HfZrGe2O8 in No. 82 was studied in PBEsol, where its conduction-band effective mass equals 0.84 m_0.

B5PAsSb3 in No. 160 was studied in PBEsol, where its conduction-band effective mass equals 0.32 m_0.

CsBaCO3F in P-6m2 was studied in SCAN+rVV10, where its conduction-band effective mass equals 0.54 m_0.

ZrGeO4 in Cmmm was studied in LMBJ, where its conduction-band effective mass equals 0.52 m_0.

ordered Mg0.75Hg0.25O in No. 44 was studied in r2SCAN, where its conduction-band effective mass equals 0.28 m_0.

Within HSE06, Zn7Se3Te4 in No. 160 is found to have a conduction-band effective mass of 0.14 m_0.

Within HISS, SrAl2HfO6 in No. 146 is found to have a conduction-band effective mass of 1.13 m_0.

Within r2SCAN, Pb3ZnSe4 in No. 123 (remark: doubtful: the gap is so narrow that the bands may be inverted) is found to have a conduction-band effective mass of 0.36 m_0.